| Compound | Space group | Functional | Remark | Result |
|---|---|---|---|---|
| WTl4F7 | C2/m | r2SCAN+U shifted to the HSE06 gap | - | n(0) 1.95; clamped-ion dielectric permittivity ε(∞) 3.79; RI at 589 nm 2.06; static electronic birefringence 0.096; Δn(589 nm) 0.130; photon energy at which the direct absorption coefficient reaches 1 μm⁻¹ 2.38 eV |
| In2Pd8Zr | C2/m | DFT (r2SCAN) | - | abs(CQ) for In 90.5 MHz; highest-frequency In NQR line 14.9 MHz |
| C12H10CuN2O8 | P-1 | r2SCAN+rVV10 | - | electron DOS mass mde 22 mₑ; NC (300 K) 2.5e+21 cm^-3; gap to the next-higher conduction band in the same spin channel 0.59 eV; hole effective mass 5.8 mₑ; valence band DOS mass 5.2 mₑ; valence-band effective DOS at room temperature 2.9e+20 cm^-3 |
| La5Ba | P4/mmm | DFT (r2SCAN) | - | absorption cross section per unit volume of a small sphere in water from 400 to 700 nm 17 μm²/μm³; absorption cross section per unit volume of a small sphere in water from 700 to 1350 nm 3.9 μm²/μm³ |
| CrOCl | Pmmn | r2SCAN+U+rVV10 | - | onset of opposite-spin states below the top of the valence band 1.61 eV; fully spin-polarised energy range at the bottom of the conduction band 0.96 eV |
| Zr5Hf3N2 | Ibam | DFT (r2SCAN) | - | interband part of Im ε(ω) at a photon energy of 0.5 eV 90; interband part of Im ε(ω) at a photon energy of 0.75 eV 57; interband part of Im ε(ω) at a photon energy of 1 eV 37; interband part of Im ε(ω) at a photon energy of 1.25 eV 29; interband part of Im ε(ω) at a photon energy of 1.5 eV 24; interband part of Im ε(ω) at a photon energy of 2 eV 16 |
| MgBrCl | P21/m | r2SCAN+rVV10 | - | Bader partial charge averaged over Mg sites 1.73 e; Bader partial charge averaged over Br sites -0.85 e; Bader partial charge averaged over Cl sites -0.88 e |
| AgBO2 | C2/m | DFT (r2SCAN) | - | dNN(B–O) 1.47 Å; dNN(Ag–O) 2.16 Å |
| InBa3P3 | Pnma | r2SCAN+rVV10 | - | hole effective mass along the b axis 0.53 mₑ; c-axis hole effective mass 1.7 mₑ; mh* along a 4.9 mₑ |
| C6PF15 | R-3 | r2SCAN+rVV10 | - | Bader partial charge averaged over C sites 1.41 e; Bader partial charge averaged over P sites 1.38 e; Bader partial charge averaged over F sites -0.66 e |
| Ga2Pt9W | P4/mmm | DFT (r2SCAN) | - | interband part of Im ε(ω) at a photon energy of 3 eV 23; interband part of Im ε(ω) at a photon energy of 5 eV 7.8 |
| Mn6C2N | P-31m | DFT (r2SCAN) | - | average imaginary part of the interband relative permittivity (800–2500 nm) 29 |
| Zn6RhLa2 | P-3m1 | DFT (r2SCAN) | - | unscreened Drude plasma energy 3.72 eV; lowest plasmon energy 12.50 eV; plasmonic quality factor −ε1/ε2 at 633 nm 0.27; solar absorptance of an opaque sample 37 %; visible transmittance T_vis at a film thickness of 10 nm 22 %; width of the hyperbolic frequency range 0.00 eV |
| Zn8NbTi3 | P3m1 | DFT (r2SCAN) | - | minimum Zn–Zn interatomic distance 2.43 Å; dNN(Nb–Zn) 2.90 Å; dNN(Ti–Zn) 2.90 Å |
| Sn2Ti4CP | P-3m1 | DFT (r2SCAN) | metallic, and in good metals electrons carry most of the heat | Pugh's ratio B/G 1.74; longitudinal acoustic velocity 6.14 km s⁻¹; shear sound velocity 3.50 km s⁻¹; mean acoustic wave velocity 3.89 km s⁻¹; θD 457 K; κL,min 1.1 W/(m K) |
| TiCs2TeSe2 | Cmcm | r2SCAN+rVV10 | - | volume 36 Å³/atom |
| WNa3RbO5 | C2/m | DFT (r2SCAN) | - | Bader partial charge averaged over Rb sites 0.84 e; Bader partial charge averaged over Na sites 0.87 e; Bader partial charge averaged over W sites 2.98 e; Bader partial charge averaged over O sites -1.29 e |
| AlSr3As3 | Pnma | r2SCAN+rVV10 | - | dNN(Al–As) 2.50 Å; dNN(Sr–As) 3.03 Å |
| LaHfNi2Si2 | P-3m1 | DFT (r2SCAN) | - | real part of the dielectric constant at a wavelength of 633 nm 5.0; imaginary part of the dielectric function at 633 nm 15 |
| Pd6Si2B | P-62m | DFT (r2SCAN) | - | reflectivity at 450 nm 55 %; reflectivity at 550 nm 47 %; reflectivity at 633 nm 45 %; reflectivity at 650 nm 45 % |
| Pd3P2Se6S2 | P-3m1 | r2SCAN+rVV10 | - | bulk modulus B0 18 GPa |
| InNaGeS3 | P21/m | r2SCAN+rVV10 shifted to the HSE06 gap | - | calculated offset of the absorption onset above the band gap 0.17 eV; photon energy at which the direct absorption coefficient reaches 10 μm⁻¹ 2.58 eV; α_dir(589 nm) 4.1 per μm; limiting efficiency of a 0.5-micrometre-thick solar cell based on the direct absorption spectrum 21.9 % |
| RhCa2Sb2 | C2/m | r2SCAN+rVV10 | - | dNN(Rh–Sb) 2.61 Å; dNN(Ca–Sb) 3.16 Å |
| YLa3Te6 | Pnnm | r2SCAN+rVV10 | - | dNN(Y–Te) 2.93 Å; dNN(La–Te) 3.16 Å |
| Ir6YbSi4 | P-6m2 | DFT (r2SCAN) | - | density of states at the Fermi level 0.67 per eV per atom |
| Bi2TlCs2 | C2/c | r2SCAN+rVV10 | - | number of electrons in occupied 5p states per Cs atom 6.0; cesium 5p band centre (filled states only, Fermi level at zero) -9.55 eV; number of electrons in occupied 6s states per Tl atom 1.6; thallium 6s band centre (filled states only, Fermi level at zero) -6.12 eV; number of electrons in occupied 6p states per Tl atom 1.7; number of electrons in occupied 6s states per Bi atom 1.8 |
| RhIr2Zn8 | Immm | DFT (r2SCAN) | - | volume 14 Å³/atom |
| V6Ca10O25 | P-6 | hybrid DFT (HSE06) | - | calculated smallest direct gap 3.81 eV; calculated band gap in the presence of spin-orbit coupling 3.77 eV |
| ZrTb2K2S6 | C2/m | r2SCAN+rVV10 | - | volume 27 Å³/atom |
| Pt2Fe3 | Fdd2 | DFT (r2SCAN) | - | volume 14 Å³/atom |
| BaSrF2 | R-3m | DFT (r2SCAN) | - | abs(CQ) for Sr 53.3 MHz; highest-frequency Sr NQR line 8.89 MHz; Vzz at the F nucleus -0.45 ×10²¹ V/m²; ηQ(F) 0.00 |
| Al4AuYSi2 | R-3m | DFT (r2SCAN) | - | unscreened Drude plasma energy 4.15 eV; smallest principal value of unscreened ħω_p 2.13 eV; lowest plasmon energy 15.51 eV; solar absorptance of an opaque sample 49 %; visible transmittance T_vis at a film thickness of 10 nm 19 %; width of the hyperbolic frequency range 0.14 eV |